First-principles data

PBEsol+SOC predicts that Co$_3$RhTi$_4$ (P4/mmm) has a density of states within about 0.2 eV of the Fermi level of 1.184 states/eV per atom, a largest spin moment on one atom of 0.925 μB and a largest orbital moment on one atom, in size of 0.039 μB.

DFT-r2SCAN predicts that Y$_3$Te$_2$Se$_2$ (C2/m) has a density of states within about 0.2 eV of the Fermi level of 0.278 states/eV per atom, a shear modulus (Hill average) of 29.92 GPa, a Young's modulus (Hill average) of 74.26 GPa, a Poisson's ratio (Hill average) of 0.241, a longitudinal speed of sound in a polycrystal of 4.024 km/s and a transverse speed of sound in a polycrystal of 2.350 km/s.

DFT-r2SCAN predicts that ZnAuY$_4$ (P4/mmm) (-1.2% equibiaxial strain in (001)) has a density of states within about 0.2 eV of the Fermi level of 1.279 states/eV per atom, an energy relative to the unstrained cell of 2.396 meV/atom and a mean in-plane stress, positive in tension of -1.201 GPa.

rev-vdW-DF2 predicts that V$_2$Ti$_2$C$_3$ (R3m) (-1% equibiaxial strain in (0001)) has a density of states within about 0.2 eV of the Fermi level of 0.490 states/eV per atom.

WC gives Hf$_3$ScC$_2$S$_2$ (P3m1) a density of states within about 0.2 eV of the Fermi level of 0.326 states/eV per atom.

r2SCAN+SOC predicts that MnV$_2$ (I4/mmm) has a density of states within about 0.2 eV of the Fermi level of 0.464 states/eV per atom.

DFT (LDA) predicts that a sheet of SnZrSe$_4$ (isotropic in-plane strain of -0.5%) has a density of states within about 0.2 eV of the Fermi level of 0.221 states/eV per atom.

DFT-r2SCAN gives molybdenum(IV) oxide (C2/m) a density of states within about 0.2 eV of the Fermi level of 0.236 states/eV per atom, a spin polarisation near the Fermi level of 100 %, a largest spin moment on one atom of 1.993 μB and an energy relative to the Pa-3 structure of -14.74 meV/atom.

optB88-vdW gives Ti3GeO (Pm-3m) a density of states within about 0.2 eV of the Fermi level of 1.312 states/eV per atom, a spin polarisation near the Fermi level of 6.30 % and a largest spin moment on one atom of 0.500 μB.

LAK predicts that AgCu$_7$ (Fm$\bar{3}$m) has a density of states within about 0.2 eV of the Fermi level of 0.299 states/eV per atom.

DFT-HSE06 predicts that Sc$_2$AsTe (R$\bar{3}$m) (uniaxial ε_[11$\bar{2}$0] = +3%, ε$_⊥$ = 0) has a density of states within about 0.2 eV of the Fermi level of 0.396 states/eV per atom, a mean Fermi velocity of 5.463 10⁵ m/s, an energy relative to the unstrained cell of 8.930 meV/atom and a uniaxial stress, positive in tension of 4.033 GPa.

DFT-HSE06 gives ZrS (P4/nmm) a density of states within about 0.2 eV of the Fermi level of 0.501 states/eV per atom.